Simulation summary

amorphous InGaZnO4 of low density (5.53 g/cm³), In atom (neighbours O at 2.05, 2.09, 2.10, 2.20 and 2.23 Å; nearest metal Ga at 3.07 Å; 3.52 Å from the defect) at interstitial H (charge 0; as H on metal; nearest metals Zn at 1.7 Å, Zn at 1.7 Å, Ga at 3.0 Å, Zn at 3.3 Å and In at 3.4 Å)
functional: HSE06 on r2SCAN geometries
remark: a learned potential made the glass; the structure isn't a minimum in HSE06; this form is never the stable one in HSE06
l = 0 component of the spin population in the atom's PAW augmentation sphere: -0.001 electrons
atomic p spin population (PAW sphere): -0.001 electrons
atomic d spin population ρd within the PAW radius: 0.000 electrons

non-crystalline Ga-Zn oxide of metal composition Ga:Zn = 1:5, Zn atom (neighbours O at 1.93, 1.93 and 1.94 Å; nearest metal Zn at 2.88 Å; 1.83 Å from the defect) at an O vacancy (charge +1; the missing O was bonded to 4 Zn; nearest metals Zn at 1.8 Å, Zn at 2.1 Å, Zn at 2.3 Å, Zn at 2.5 Å and Zn at 3.4 Å)
functional: LAK on r2SCAN geometries
remark: a learned potential made the glass; this form is never the stable one in HSE06
l = 0 component of the spin population in the atom's PAW augmentation sphere: 0.017 electrons
atomic p spin population (PAW sphere): 0.025 electrons
atomic d spin population ρd within the PAW radius: 0.016 electrons

amorphous In-Ga-Zn-O (In:Ga:Zn = 1:3:2), In atom (neighbours O at 2.06, 2.09, 2.22, 2.36 and 2.42 Å; nearest metal Zn at 2.93 Å; 2.07 Å from the defect) with the most spin in its sphere at an O vacancy (charge +1; the missing O was bonded to 2 In, 1 Ga and 1 Zn; nearest metals In at 2.1 Å, Zn at 2.2 Å, In at 2.4 Å, Ga at 3.0 Å and Zn at 3.1 Å)
functional: LAK on r2SCAN geometries
remark: a learned potential made the glass; this form is never the stable one in HSE06
l = 0 component of the spin population in the atom's PAW augmentation sphere: 0.082 electrons
atomic p spin population (PAW sphere): 0.050 electrons
atomic d spin population ρd within the PAW radius: 0.006 electrons

non-crystalline In-Ga oxide of metal composition In:Ga = 1:2, Ga atom (neighbours O at 1.85, 1.90, 1.99 and 2.03 Å; nearest metal Ga at 2.73 Å; 1.8 Å from the defect) at an O vacancy (charge +1; the missing O was bonded to 3 Ga; nearest metals Ga at 1.8 Å, Ga at 2.0 Å, Ga at 2.2 Å, In at 3.3 Å and Ga at 3.4 Å)
functional: DFT (r2SCAN)
remark: a learned potential made the glass; this form is never the stable one in HSE06
l = 0 component of the spin population in the atom's PAW augmentation sphere: 0.044 electrons
atomic p spin population (PAW sphere): 0.053 electrons
atomic d spin population ρd within the PAW radius: 0.014 electrons